[optB88-vdW//rev-vdW-DF2] the reaction Ir(CH2CHCH)* → Ir* + CH2CHCH* on Ir(100) (remark: this method puts whole depositions too far uphill): ΔE_rxn (species adsorbed separately) = -0.07 eV
[optB88-vdW//rev-vdW-DF2] the reaction SiCl3F* → SiCl3* + F* on Si/Ti-terminated Ti5Si3(0001) (remark: not checked against measurements; the program warned about an electronic state): ΔE_rxn (species adsorbed separately) = -1.69 eV
[rev-vdW-DF2] reaction SiH3CH3* → CH3* + SiH3* on Ni-terminated δ-Ni2Si(100) (axes b < a < c) precovered with 5.7 Cl per nm², simulation cell of 1.05 nm² in the surface plane (remark: not checked against measurements): ΔE_rxn (species adsorbed separately) = 0.16 eV
[RPBE//rev-vdW-DF2] the reaction CH3OH* → CH3* + OH* on Ru(0001) precovered with 11.8 F per nm², 1.02 nm² cell (remark: not checked against measurements): ΔE_rxn (species adsorbed separately) = 1.56 eV
[r2SCAN+rVV10] hydrogen-terminated germanium (110) with one Ge-H bond per top-layer atom, etch step (*Ge)(*GeH)GeBr2 → the surface without it + GeBr2(g) (GeBr2 leaving; once the site has reacted with 1 HBr), periodic slab with a lateral area of 1.36 nm² (remark: this method missed its lab check on desorption): ΔEr (final state: separated products) = 0.72 eV, E_des of the gaseous product = 0.66 eV
[rev-vdW-DF2] bond cleavage in adsorbed AlH₃(N(CH₃)₃) yielding the adsorbates AlH₃ and N(CH₃)₃ on aluminum-terminated Ni₂Al₃(10-11) (remark: this method puts whole depositions too far uphill): ΔE_rxn (species adsorbed separately) = 0.00 eV
[HSE06-D3(BJ)//r2SCAN+rVV10] fluorine-terminated silicon (110) with one Si-F bond per top-layer atom, etch step (*Si)(*SiF)2SiF + Cl(g) → (*Si)(*SiF)SiClF + *SiF• (Cl• breaking the Si-Si chain bond), periodic slab with a lateral area of 1.25 nm² (remark: not checked against measurements; other bonds change too; without the halogen atom's spin-orbit coupling): energy of the product state with respect to the non-interacting reactants = -1.10 eV
[rev-vdW-DF2 on r2SCAN+rVV10 geometries] SiOCN (amorphous, 11 at% H, model formula Si₄₀O₄₀N₁₈C₁₀H₁₄), reaction Si-O + CH3OH → Si-OCH3 + H-O of one molecule with one Si-O bond, site selected as typical, Si–O distance 1.62 Å, first shell of 2 O and 2 N for the attacked Si and 2 Si for the leaving O, Si–O–Si = 130° (remark: the same calculation in r2SCAN+rVV10 missed its lab check on reaction energies; the glass is a bond-switching model): energy of the product minus that of the free molecule plus the empty glass = 1.23 eV
[r2SCAN+rVV10//rev-vdW-DF2] CH₃C(CH)NC(CH₂)NC(CH₂)CH₂* → CH₃C(C)NC(CH₂)NC(CH₂)CH₂* + H* on Al/Cu-terminated η2-CuAl(001) (axes b < c < a) (remark: not checked against measurements): ΔE_rxn (species adsorbed separately) = 0.55 eV
[r2SCAN+rVV10//rev-vdW-DF2] reaction TaH(NH2)Cp2* → TaHCp2* + NH2* on N-terminated ε-TaN(10-11) (remark: this method puts whole depositions too far uphill; an adsorbate's ring lies on the surface, and has nearly left its metal): ΔE_rxn (species adsorbed separately) = -1.34 eV
[r2SCAN+rVV10//rev-vdW-DF2] bond scission in AlH(CH₃)₂* yielding Al(CH₃)₂* + H* on Al-terminated RuAl(100) after adsorption of an additional 14.9 Al atoms nm⁻², simulation cell of 1.07 nm² in the surface plane (remark: this method puts whole depositions too far uphill; the layer is metastable): ΔE_rxn (species adsorbed separately) = 0.14 eV
[HSE06-D3(BJ)//r2SCAN+rVV10] amorphous Si₃N₄ surface with 4.3 F/nm² and 4.3 NH/nm², etch step ClF3(g) → ClF2 (on a further N) + F (on the site's own Si), with none of the surface's bonds parted (the first reaction of ClF3 near the Si-N back bond of (*N)SiF3; once the site has reacted with 2 HF), site Si initially bonded to F (1.57 Å), F (1.58 Å), F (1.58 Å) and N (1.67 Å), 1.16 nm² cell (remark: not checked against measurements; its edge-sharing tetrahedra may be unusually reactive; one patch of a glass that a learned potential made; one site of one small amorphous model; the product is barely a minimum; the surface is metastable, as it has a lower form): energy of the product state with respect to the non-interacting reactants = -0.84 eV
[rev-vdW-DF2 on r2SCAN+rVV10 geometries] hydrogenated amorphous silicon carbide (SiC:H) with 42% H (modelled as Si40C44H60), reaction Si-C + CH3OH → Si-OCH3 + H-C of one molecule with one Si-C bond, mean over 3 typical bonds (remark: the same calculation in r2SCAN+rVV10 missed its lab check on reaction energies; the glass is a bond-switching model): energy of the product minus that of the free molecule plus the empty glass = 1.06 eV
[rev-vdW-DF2//r2SCAN+rVV10] 5-coordinated surface site of GaF₃ (01-12), ligand transfer F* + Ga(CH3)3 → CH3* + GaF(CH3)2, which hands CH3 to a top Ga atom (originally bonded to 5 F), lateral cell area of 2.01 nm² (remark: not checked against measurements): reaction energy from the separated reactants to the separated products = 0.04 eV, reaction energy before product desorption, relative to the separated reactants = -1.85 eV, E_des(product) = 1.89 eV
[optB88-vdW//rev-vdW-DF2] reaction Hf(MeCp)* + H* → Hf* + MeCpH* on Si-terminated HfSi(210) (axes b < c < a), MeCpH: 1-methylcyclopentadiene (remark: this method puts whole depositions too far uphill): ΔE_rxn (species adsorbed separately) = 2.11 eV
[r2SCAN+rVV10//rev-vdW-DF2] reaction BC* → B* + C* on Al/Co-terminated CoAl(110) (remark: not checked against measurements; the slab's lower magnetic state isn't used): ΔE_rxn (species adsorbed separately) = -0.92 eV